Simulation summary

C₈H₁₁N₃O₃S (P1̄) | r2SCAN + SOC | hole-band spin splitting: 0.00 meV | k-linear spin-splitting coefficient of the valence band: 0.00 eV Å | conduction-electron spin splitting: 0.00 meV | linear spin-splitting coefficient of the conduction band: 0.00 eV Å
CdB5O7F3 (Cmc21) | r2SCAN + SOC | hole-band spin splitting: 0.00 meV | conduction-electron spin splitting: 0.00 meV
CsAtCl₂ (R3̄m) | r2SCAN + SOC | hole-band spin splitting: 0.00 meV | k-linear spin-splitting coefficient of the valence band: 0.00 eV Å | conduction-electron spin splitting: 0.00 meV | linear spin-splitting coefficient of the conduction band: 0.00 eV Å
CuSrK₂Cl₅ (Cmc2₁) | r2SCAN + SOC | hole-band spin splitting: 0.00 meV | k-linear spin-splitting coefficient of the valence band: 0.09 eV Å | conduction-electron spin splitting: 0.00 meV
OsNa₃H₇ (P4₂/mnm) | r2SCAN + SOC | hole-band spin splitting: 0.00 meV | k-linear spin-splitting coefficient of the valence band: 0.00 eV Å | conduction-electron spin splitting: 0.00 meV | linear spin-splitting coefficient of the conduction band: 0.00 eV Å
Ba₂AsI (R3̄m) | r2SCAN + SOC | hole-band spin splitting: 0.00 meV | k-linear spin-splitting coefficient of the valence band: 0.00 eV Å | conduction-electron spin splitting: 0.00 meV | linear spin-splitting coefficient of the conduction band: 0.00 eV Å
CaAgNa₂Br₅ (Cmc2₁) | r2SCAN + SOC | hole-band spin splitting: 0.00 meV | k-linear spin-splitting coefficient of the valence band: 0.09 eV Å | conduction-electron spin splitting: 0.00 meV
ScY₃K₄O₈ (R3̄m) | r2SCAN + SOC | hole-band spin splitting: 0.00 meV | k-linear spin-splitting coefficient of the valence band: 0.00 eV Å | conduction-electron spin splitting: 0.00 meV | linear spin-splitting coefficient of the conduction band: 0.00 eV Å